{"formula": "Sr2Mg3Al", "sg": "R-3m", "xc": "DFT (r2SCAN)", "Sr 4d PDOS at EF (states/eV/Sr atom)": 0.98, "Al 3p PDOS at EF (states/eV/Al atom)": 0.64}
{"formula": "La2Rh3AgGe4", "sg": "P-4m2", "xc": "DFT (r2SCAN)", "La 5d PDOS at EF (states/eV/La atom)": 0.77, "La 4f PDOS at EF (states/eV/La atom)": 0.083, "Rh 4d PDOS at EF (states/eV/Rh atom)": 0.67, "Ag 4d PDOS at EF (states/eV/Ag atom)": 0.11, "Ge 4s PDOS at EF (states/eV/Ge atom)": 0.035, "Ge 4p PDOS at EF (states/eV/Ge atom)": 0.49}
{"formula": "NdCo4B", "sg": "P6/mmm", "xc": "DFT (r2SCAN)", "Nd 5d PDOS at EF (states/eV/Nd atom)": 0.33, "Co 3d PDOS at EF (states/eV/Co atom)": 0.56, "B 2p PDOS at EF (states/eV/B atom)": 0.21}
{"formula": "Nb4Mo2Ga3C3", "sg": "C2/c", "xc": "DFT (r2SCAN)", "Nb 4d PDOS at EF (states/eV/Nb atom)": 0.61, "Mo 4d PDOS at EF (states/eV/Mo atom)": 0.99, "Ga 4s PDOS at EF (states/eV/Ga atom)": 0.041, "Ga 4p PDOS at EF (states/eV/Ga atom)": 0.14, "C 2p PDOS at EF (states/eV/C atom)": 0.086}
{"formula": "Mg3Rh2Sn2", "sg": "R-3m", "xc": "DFT (r2SCAN)", "Rh 4d PDOS at EF (states/eV/Rh atom)": 0.39, "Sn 5s PDOS at EF (states/eV/Sn atom)": 0.044, "Sn 5p PDOS at EF (states/eV/Sn atom)": 0.49}
{"formula": "MnAu6Sn", "sg": "P4/mmm", "xc": "DFT (r2SCAN)", "Mn 3d PDOS at EF (states/eV/Mn atom)": 0.30, "Au 5d PDOS at EF (states/eV/Au atom)": 0.10, "Sn 5s PDOS at EF (states/eV/Sn atom)": 0.12, "Sn 5p PDOS at EF (states/eV/Sn atom)": 0.65}
{"formula": "Ti3Ni3PdAs4", "sg": "Pm", "xc": "DFT (r2SCAN)", "Ti 3d PDOS at EF (states/eV/Ti atom)": 0.45, "Ni 3d PDOS at EF (states/eV/Ni atom)": 0.18, "Pd 4d PDOS at EF (states/eV/Pd atom)": 0.087, "As 4s PDOS at EF (states/eV/As atom)": 0.005, "As 4p PDOS at EF (states/eV/As atom)": 0.067}
{"formula": "Y4BiSe3", "sg": "Cmmm", "xc": "r2SCAN+rVV10", "Y 4d PDOS at EF (states/eV/Y atom)": 0.67, "Bi 6s PDOS at EF (states/eV/Bi atom)": 0.002, "Bi 6p PDOS at EF (states/eV/Bi atom)": 0.14, "Se 4p PDOS at EF (states/eV/Se atom)": 0.055}
{"formula": "Ta5Zn", "sg": "P4/mmm", "xc": "DFT (r2SCAN)", "Ta 5d PDOS at EF (states/eV/Ta atom)": 0.87, "Zn 3d PDOS at EF (states/eV/Zn atom)": 0.024}
{"formula": "LaCo2B2N", "sg": "I4/mmm", "xc": "DFT (r2SCAN)", "La 5d PDOS at EF (states/eV/La atom)": 0.21, "La 4f PDOS at EF (states/eV/La atom)": 0.027, "Co 3d PDOS at EF (states/eV/Co atom)": 0.30, "B 2p PDOS at EF (states/eV/B atom)": 0.098, "N 2p PDOS at EF (states/eV/N atom)": 0.055}
{"formula": "Mg6Ga2Al", "sg": "C2/m", "xc": "DFT (r2SCAN)", "Ga 4s PDOS at EF (states/eV/Ga atom)": 0.086, "Ga 4p PDOS at EF (states/eV/Ga atom)": 0.46, "Al 3p PDOS at EF (states/eV/Al atom)": 0.35}
{"formula": "NbWZn4", "sg": "F-43m", "xc": "DFT (r2SCAN)", "Nb 4d PDOS at EF (states/eV/Nb atom)": 0.63, "W 5d PDOS at EF (states/eV/W atom)": 0.67, "Zn 3d PDOS at EF (states/eV/Zn atom)": 0.017}